## TaNb2Mo3Co15Pt3 [P1, no. 1]
r2SCAN results
remark: doubtful
mixing energy relative to TaMoCo5Pt and NbMoCo5Pt in the P1 structure: -0.209 meV/atom